First-principles data

DFT (r2SCAN) gives orthorhombic barium lanthanum oxide Ba$_3$LaO$_4$ in Pmn2$_1$, no. 31 an a-axis length of 9.056 Å, a b-axis lattice constant of 7.688 Å, a lattice constant c of 5.479 Å, a calculated density of 5.354 g cm⁻³, a mean nearest-neighbour distance of 2.453 Å and a shortest interatomic distance of 2.329 Å.
DFT (r2SCAN) gives Ta3Nb4CN6 in P3m1 an a-axis length of 2.960 Å and a lattice constant c of 20.13 Å.
hybrid DFT (HSE06) predicts that the neutral Pt vacancy (next to 4 Nb and 8 Pt) in tetragonal Nb-Pt-Sn compound NbPt$_6$Sn in P4/mmm, no. 123 (32-atom host supercell, chemical potentials taken from the elemental phases) (remark: doubtful: it includes the strain energy of another functional's geometry) has a formation energy E$_f$ of 1.80 eV.
hybrid DFT (HSE06) predicts that a (001)-oriented monoclinic Mg$_2$GeSi$_2$O$_8$ surface in C2/m, no. 12 (t$_{film}$ = 22.9 Å) has a calculated band gap E$_g$ of 4.27 eV.
r2SCAN+D3(BJ) predicts that a nanosheet of monoclinic ScSb$_3$Se$_4$Te$_2$ in Pm, no. 6 (1L) has an enthalpy of formation of -0.58 eV per atom.
SOGGA predicts that the (100) surface of La6ZnIn in I4/mmm (13.2 Å film) (remark: doubtful: it includes the strain energy of another functional's geometry) has a surface energy σ of 0.83 J/m^2.
LDA (VWN) gives the (001) surface of VW2Si6 in C222 (19.3 Å film) an electronic density of states near the Fermi level (within about 0.2 eV) of 0.415 states/eV per atom.
DFT (LDA) predicts that a (110)-oriented CsCl-type LaTl surface (t$_{film}$ = 5.5 Å) has an electronic density of states near the Fermi level (within about 0.2 eV) of 1.036 states/eV per atom.
hybrid DFT (HSE06) predicts that an Al-for-Ge substitution in monoclinic Ag$_2$FeGeSe$_4$ in Pm, no. 6 (1 of 4 replaced) (remark: doubtful: the run may have ended in a false, metastable or unconverged electronic or spin state) has a substitutional energy of -0.86 eV.
r2SCAN+rVV10 gives a (100)-oriented tetragonal Mn-Co-Ga compound Mn$_3$Co$_4$Ga surface in I4/mmm, no. 139 (t$_{film}$ = 9.9 Å) an electronic density of states near the Fermi level (within about 0.2 eV) of 0.770 states/eV per atom, a DOS spin polarization near E$_F$ of 15.92 % and a maximum atom-resolved spin moment of 3.604 μB.
rVV10 predicts that a nanosheet of rhombohedral cadmium iodide (CdI$_2$) in R$\bar{3}$m, no. 166 (3 monolayers) has an average electron effective mass of 0.53 m₀.
DFT (PBEsol) gives RuAl12 in Im-3 a wavenumber of the lowest-lying optical phonon at the Brillouin zone centre (negative if imaginary) of 148.0 cm^-1.
DFT (PBEsol) gives a Eu-for-Sr substitution (next to 12 Rh and 6 Zn) in orthorhombic Sr-Rh-Zn compound Sr$_2$Rh$_5$Zn$_5$ in Pmmm, no. 47 (1 of 4 replaced) an electronic density of states near the Fermi level (within about 0.4 eV) of 0.936 states/eV per atom, a DOS spin polarization near E$_F$ of 34.29 %, a total magnetic moment per cell of 6.724 μB and a maximum atom-resolved spin moment of 6.630 μB.
DFT (LDA) predicts that a (11$\bar{2}$0) slab of yttrium iridium oxide YIr$_2$O$_6$ (≈10-Å-thick layer with the outermost O substituted by S, indices in the ordered crystal's lattice basis) has a work function Φ of 5.69 eV.
DFT (r2SCAN) gives a Zn-for-In substitution in monoclinic potassium thallium indium oxide K$_2$TlInO$_4$ in P2/m, no. 10 (1 of 4 replaced) a total magnetic moment per cell of 1 μB and a maximum atom-resolved spin moment of 0.193 μB.
r2SCAN+D3(BJ) gives monoclinic Ga$_6$Te$_3$SeS$_2$ in Cm, no. 8 an average electron effective mass of 0.38 m₀.
PBE0 predicts that a Ni-for-Zn substitution (site 2 of 3) in 6H-zinc sulphide in P6$_3$mc, no. 186 (1 of 18 replaced) (remark: doubtful: the k-mesh, or the interpolation on it, may be too coarse) has a calculated maximum bandgap in the neighbourhood of the Fermi energy of 1.189 eV and a calculated HOMO-LUMO gap of 0.000 eV. Measurements on undoped ZnS (6H, P63mc) find a band gap of 3.84 eV.
hybrid DFT (HSE06) predicts that the (110) surface of Cs3IrH6 in Fm-3m (6.3 Å film) has a separation of the film's two opposite outermost atomic planes of 4.724 Å and a shortest interatomic distance of 1.650 Å.
DFT (r2SCAN) predicts that trigonal Hf-Rh-In compound Hf$_3$Rh$_2$In$_3$ in P31m, no. 157 has an a-axis length of 7.420 Å and a lattice constant c of 3.286 Å.
DFT (r2SCAN) predicts that a (110)-oriented cubic francium nickel chloride Fr$_2$NiCl$_6$ surface in Fm$\bar{3}$m, no. 225 (t$_{film}$ = 3.6 Å) has a surface energy σ of 0.15 J/m^2.
DFT (PBEsol) gives a Hf-for-Sr substitution (next to 2 Mg and 5 Zn) in orthorhombic Sr-Mg-Zn compound Sr$_4$MgZn$_3$ in Pmm2, no. 25 (1 of 16 replaced) an electronic density of states near the Fermi level (within about 0.4 eV) of 0.884 states/eV per atom.
PBEsol+DMFT predicts that Ti2ZrMoS8 in C2/m has a maximum PM-phase persistent d-shell moment of 1.083 μB and a largest instantaneous d-electron local moment of 2.016 μB.
HSE06+D3 gives tetragonal ZrOTe in P4/nmm, no. 129 a calculated E$_g$ (direct) of 1.550 eV and a harmonic mean of the directional hole effective masses of 0.407 m₀.
rMS-RPBEl gives trigonal Sr-Au-In compound Sr$_2$AuIn$_6$ in P$\bar{3}$, no. 147 an electronic density of states near the Fermi level (within about 0.4 eV) of 0.466 states/eV per atom.
TM gives W2SeTe3 in P-6m2 a calculated maximum bandgap in the neighbourhood of the Fermi energy of 0.324 eV and a calculated HOMO-LUMO gap of 0.324 eV.
DFT (LDA) gives an Ag-for-Ni substitution in tetragonal zirconium nickel silicide ZrNi$_2$Si$_2$ in I4/mmm, no. 139 (1 of 10 replaced) an electronic density of states near the Fermi level (within about 0.4 eV) of 0.555 states/eV per atom.
hybrid DFT (HSE06) gives a (11$\bar{2}$0)-oriented rhombohedral hafnium gallium nitride Hf$_2$GaN surface in R$\bar{3}$m, no. 166 (t$_{film}$ = 9.5 Å) a work function Φ of 3.31 eV.
DFT (PBEsol) predicts that a Re-for-Ni substitution in rhombohedral nickel(II) oxide (NiO) in R$\bar{3}$m, no. 166 (1 of 14 replaced) has a total magnetic moment per cell of 1.025 μB.
SOGGA11 predicts that the neutral C interstitial in tetragonal Pu-Pb compound PuPb$_2$ in I4$_1$/amd, no. 141 (24-atom simulation cell, Pb-rich chemical potentials) (remark: doubtful: it includes the strain energy of another functional's geometry) has a formation energy E$_f$ of 0.59 eV.
DFT (PBEsol) gives a (100)-oriented monoclinic Sr$_2$GaSbP surface in P2$_1$/m, no. 11 (t$_{film}$ = 13.9 Å) a work function Φ of 3.01 eV.
DFT (r2SCAN) gives a (110)-oriented tetragonal Nb-Ni-Al compound NbNiAl$_2$ surface in P4/mmm, no. 123 (t$_{film}$ = 10.1 Å) a work function Φ of 4.39 eV.
SevenNet-0+D3(BJ) (machine-learned potential) gives SiBiTe3 in P-31m a bulk modulus B$_0$ of 18 GPa.